DFT results

According to TASK, a Si vacancy near the interface of SiO2 on Si(111) (4.7 Å into the Si from interface 2, at a site bonded to 4 Si) (remark: one site in one model; shallow levels aren't counted) has a charge state of lowest formation energy with EF at the silicon valence band edge of 0.00 e and a stable charge state at the Si CBM of -1 e.
At the HISS level, interstitial Si near the interface of HfO2/SiO2 on Si(001) (1.3 Å into the amorphous HfO2 from interface 2, the first interface of SiO2 with HfO2, bonded to 1 Hf + 3 O at charge +2, bonded to 3 O + 1 Si at charge 0) (remark: one site in one model; shallow levels aren't counted; includes a wider rearrangement of the stack; its depth differs with its charge) shows a charge state of lowest formation energy with EF at the silicon valence band edge of 2 e and a stable charge state at the Si CBM of 1 e.
According to TASK, Pt on Si's site near the interface of Si4O5N2 on Si(001) (3.4 Å into the Si from interface 1) (remark: one site in one model; shallow levels aren't counted) has a charge state of lowest formation energy with EF at the silicon valence band edge of 0.00 e and a stable charge state at the Si CBM of -1 e.